Simulation summary

Sc2S3 (C2/c) | r2SCAN + SOC | relaxation-time-normalized electrical conductivity of the undoped crystal along its most conductive axis at 600 K: 1.6e-05 ×10¹⁸ per Ω m s | smallest principal value of intrinsic σ/τ at 600 K: 8e-06 ×10¹⁸ per Ω m s